First-principles data

| Crystal | Space group | System | Functional | Remark | Result | measured |
|---|---|---|---|---|---|---|
| Hf4MoPd | P4/mmm | (110) surface, 9.4 Å film | rev-vdW-DF2 | doubtful: it includes the strain energy of another functional's geometry | specific surface energy 2.01 J m-2 | - |
| BaAl2O4 | C2 | - | GGA-PBEsol | - | theoretical density 4.099 g/cc; mean nearest-neighbour (NN) spacing 1.906 Å; unit-cell parameter a 8.983 Å; b-axis lattice constant 5.186 Å; length of lattice vector c 8.879 Å; β (conventional cell) 90.20 ° | BaAl2O4 (P63): density 3.99 g/cm³ |
| MnPdTe4 | C2/m | - | MACE-MPA-0 (machine-learned potential) | without LO-TO splitting | top zone-centre optical mode 200 1/cm | - |
| OsO2Cl2 | - | F_{Cl} in a sheet, substituted fraction x = 1/8 | HSE | doubtful | maximum atom-resolved spin moment 1.028 μ_B | - |
| W4S6TeSe | Pm | - | GFN1-xTB (tight binding) | doubtful: it relaxed to a cell whose proportions differ from the given one's by over 8% | CBM effective mass 0.73 m₀ | - |
| AgMnTiS4 | Imma | Zr_{Ti}, substituted fraction x = 1/4 | TM | doubtful: it includes the strain energy of another functional's geometry | substitution energy -0.61 eV | - |
| ordered Hg0.75Cd0.25Te | Pc | - | PET-MAD-S 1.6+D3(BJ) (machine-learned potential) | - | B_0 41 GPa | - |
| SrGe2As2 | R-3m | nanosheet, 2-layer slab | r2SCAN+rVV10 | - | ionisation energy 4.20 eV | - |
| Sc5SbSe5(100) surface | C2/m | 5.8 Å thick film | TM | - | EA 3.70 eV | - |
| SrPtAl3 | Fmm2 | - | DFT-LDA | - | computed bandgap energy 0.00 eV | - |
| BaTa4O6 | P4/mmm | - | GGA-PBEsol | - | electronic DOS in a window of about ±0.4 eV centered on the Fermi energy 0.205 states/eV per atom | - |
| MgPb2Sn2S5(11-20) surface | R3m | 6.0 Å thick film | DFT-LDA | - | ionisation energy 4.72 eV | - |
| BaTaRuAs2 | I-4m2 | Si_{As}, substituted fraction x = 1/10 | HSE | - | substitution energy 0.83 eV | - |
| ordered In0.875Ga0.125Se0.625S0.375 | Pm | nanosheet, 2-layer slab | r2SCAN+D3(BJ) | doubtful | ionisation energy 5.89 eV | - |
| PtB | P-3m1 | - | MS-B86bl | - | electronic DOS in a window of about ±0.2 eV centered on the Fermi energy 0.094 states/eV per atom | - |
| K2TlSbCl6 | R3 | neutral K vacancy (site 2 of 2), 30-atom cell | r²SCAN | - | average outward breathing displacement of the defect's nearest neighbours 0.221 Å; maximum displacement of a host atom from its unrelaxed position 0.325 Å | - |
| SrH4N2(001) surface | I4_1/amd | 8.2 Å thick film | GGA-PBEsol | - | computed bandgap energy 2.14 eV | - |
| BaMg2S3 | Immm | - | HSE | - | unit-cell parameter a 4.092 Å; b-axis lattice constant 5.203 Å; length of lattice vector c 12.98 Å; theoretical density 3.390 g/cc; mean nearest-neighbour (NN) spacing 2.617 Å; shortest interatomic distance d_min 2.468 Å | - |
| CaCr2B6 | Immm | N_{i}[0], 27-atom cell, μ_i = μ_i(pure element) | HSE | doubtful: it includes the strain energy of another functional's geometry | formation energy E_f 2.84 eV | - |
| BaO(10-10) surface | P6_3/mmc | 15.6 Å thick film | GGA-PBEsol | - | computed bandgap energy 1.73 eV | bulk BaO (Fm-3m): band gap 4.2 eV (single crystal) |
| Ag3Sn(100) surface | Imm2 | 4.7 Å thick film | HSE | doubtful: it includes the strain energy of another functional's geometry | specific surface energy 0.65 J m-2 | - |
| Fe7Ni3 | - | film, in (100) orientation,, film thickness ~13 Å, {110}-oriented with respect to the parent cubic axes, Mn in place of the outermost Fe | PBEsol+DMFT | - | largest paramagnetic-state d-shell local moment at long times 3.892 μ_B; largest instantaneous d-shell moment m_inst 3.984 μ_B | - |
| AgPbAsS3(001) surface | P2_1/c | 10.9 Å thick film | rev-vdW-DF2 | - | ionisation energy 5.60 eV | - |
| L12 VCo3 | - | Ni_{V}, substituted fraction x = 1/8 | optB86b-vdW | doubtful | electronic DOS in a window of about ±0.4 eV centered on the Fermi energy 1.181 states/eV per atom; spin polarisation in the vicinity of the Fermi level -36.18 %; net μ_spin per cell 17.48 μ_B; maximum atom-resolved spin moment 1.025 μ_B | - |
| Nb2PtAl3 | P6_3/mmc | - | MACE-MPA-0 (machine-learned potential) | - | B_0 171 GPa | - |
| HfTi5In6 | Immm | - | r2SCAN+SOC | - | electronic DOS in a window of about ±0.4 eV centered on the Fermi energy 0.735 states/eV per atom | - |
| Cs2PbF6 | P-3m1 | (11-20) surface, 12.8 Å film | GAM | - | ionisation energy 7.93 eV | - |
| ordered Ga0.6Al0.4P0.4As0.6 | Cm | V_{As}[0] (next to 3 Al and 1 Ga), 30-atom cell, μ_i = μ_i(pure element) | r2SCAN+D4 | - | formation energy E_f 4.27 eV | - |
| La2CoCuO6 | R-3 | - | r2SCAN+rVV10 | doubtful | net magnetization 0.20 μ_B/atom | - |
| Rb3AuI2 | I4/mmm | - | r²SCAN | doubtful | orientationally averaged effective hole mass (harmonic average) 2.062 m₀ | - |
| Ga6AlAs7 | C2 | Al_{Ga}[0] (site 2 of 3), 56-atom cell, μ_i = μ_i(pure element) | GGA-PBEsol | - | formation energy E_f -0.23 eV | - |
| VBiO3(100) surface | Pnma | 8.4 Å thick film | HSE | - | maximum atom-resolved spin moment 1.670 μ_B | - |